Simulation summary

1. hydrogen-modified silicon (100) (starting surface: clean, p(2×2) asymmetric dimers, amount added: 6.8 atoms/nm²), recoil ejection of H from the surface, individual trajectory of hydrogen recoiling perpendicularly outward from the very top of the slab, initial kinetic energy 3.707 eV, 1 H–Si bond to the surface, 0 K, 1.18 nm² cell: r2SCAN molecular dynamics net potential-energy increase ΔE$_{p}$ after 2.13 fs 1.09 eV, net potential-energy increase ΔE$_{p}$ after 4.92 fs 2.45 eV, net potential-energy increase ΔE$_{p}$ after 9.08 fs 3.10 eV, net potential-energy increase ΔE$_{p}$ after 15 fs 3.37 eV